DFT results

Q: What does harmonic transition-state theory on RPBE//rev-vdW-DF2 give for the reaction Ru(PF3)4* → Ru(PF3)3* + PF3* on Al-terminated RuAl(100)?
A: The log10 of the forward rate constant in s⁻¹ (200 °C) is 1.5, the log10 of the forward rate constant in s⁻¹ (300 °C) is 3.6 and the log10 of the forward rate constant in s⁻¹ (400 °C) is 5.0.

Task: estimate the harmonic transition-state theory on rev-vdW-DF2 result for the reaction MoCp2* + H* → Mo(Cp)* + CpH* on Si-terminated Mo3Si(110) (remark: this method missed its lab check on barriers; the saddle is only one stage's, and another may be higher; DFT didn't follow the whole path).
Answer: log10 of the forward rate constant in s⁻¹ (200 °C, per site at unit coverages) 5.9, log10 of the forward rate constant in s⁻¹ (300 °C, per site at unit coverages) 7.3, log10 of the forward rate constant in s⁻¹ (400 °C, per site at unit coverages) 8.3 and log10 of the backward rate constant in s⁻¹ (300 °C, per site at unit coverages) -4.6

Q: What does harmonic transition-state theory on rev-vdW-DF2 give for the dissociation of adsorbed HCOO into adsorbed CO2 and H on Ir(211) (remark: this method missed its lab check on barriers; a much lower path may exist)?
A: The log10 of the forward rate constant in s⁻¹ (200 °C) is 2.2, the log10 of the forward rate constant in s⁻¹ (300 °C) is 4.1, the log10 of the forward rate constant in s⁻¹ (400 °C) is 5.5 and the log10 of the backward rate constant in s⁻¹ (300 °C, per site at unit coverages) is 3.8.

Task: estimate the harmonic transition-state theory on optB88-vdW//rev-vdW-DF2 result for the reaction Ru(EtCp)(dmpd)* → Ru(cyclo[C(CH2CH2)CHCHCHCH])(dmpd)* + H* on Ru(10-11) (dmpd: 2,4-dimethylpentadienyl) (remark: the same calculation in rev-vdW-DF2 missed its lab check on barriers).
Answer: log10 of the forward rate constant in s⁻¹ (200 °C) 3.3, log10 of the forward rate constant in s⁻¹ (300 °C) 4.8, log10 of the forward rate constant in s⁻¹ (400 °C) 5.9, log10 of the backward rate constant in s⁻¹ (300 °C, per site at unit coverages) -23.7 and log10 of the reaction probability per collision from the gas (300 °C) 0.0

Q: What does harmonic transition-state theory on optB88-vdW//rev-vdW-DF2 give for the reaction cyclo[CH(CH2CH3)CH2CH2CH2CH2]* → cyclo[C(CH2CH3)CH2CH2CH2CH2]* + H* on Ni(111) (remark: the same calculation in rev-vdW-DF2 missed its lab check on barriers)?
A: The log10 of the forward rate constant in s⁻¹ (200 °C) is 2.1, the log10 of the forward rate constant in s⁻¹ (300 °C) is 3.9, the log10 of the forward rate constant in s⁻¹ (400 °C) is 5.2, the log10 of the backward rate constant in s⁻¹ (300 °C, per site at unit coverages) is 8.5 and the log10 of the reaction probability per collision from the gas (300 °C) is -5.0.

Q: What does harmonic transition-state theory on r²SCAN+rVV10//rev-vdW-DF2 give for the reaction CHNH2* → CNH2* + H* on Si/Ti-terminated C54-TiSi2(131) (axes a < b < c) (remark: the same calculation in rev-vdW-DF2 missed its lab check on barriers)?
A: The log10 of the forward rate constant in s⁻¹ (200 °C) is 5.4, the log10 of the forward rate constant in s⁻¹ (300 °C) is 6.8, the log10 of the forward rate constant in s⁻¹ (400 °C) is 7.7 and the log10 of the backward rate constant in s⁻¹ (300 °C, per site at unit coverages) is 8.2.

Task: estimate the harmonic transition-state theory on RPBE//rev-vdW-DF2 result for MoO(OH)Cl2(ads) → MoOCl2(ads) + OH(ads) on Mo5Si3(110) with Si termination (remark: a bond is so stretched that an adsorbate may be little more than its pieces; the barrier may be far too high, as the path may not begin at the reactant's lowest pose; no saddle, as the path falls straight to the products).
Answer: log10 of the forward rate constant in s⁻¹ (200 °C) 5.0, log10 of the forward rate constant in s⁻¹ (300 °C) 6.2 and log10 of the forward rate constant in s⁻¹ (400 °C) 7.1

Task: estimate the harmonic transition-state theory on optB88-vdW//rev-vdW-DF2 result for the surface reaction TaF5(ads) + AlCl3(ads) → AlCl3F(ads) + TaF4(ads) on Al-terminated Al3Ta(110) (remark: the same calculation in rev-vdW-DF2 missed its lab check on barriers).
Answer: log10 of the forward rate constant in s⁻¹ (200 °C, per site at unit coverages) 9.5, log10 of the forward rate constant in s⁻¹ (300 °C, per site at unit coverages) 10.0, log10 of the forward rate constant in s⁻¹ (400 °C, per site at unit coverages) 10.4 and log10 of the backward rate constant in s⁻¹ (300 °C, per site at unit coverages) 7.6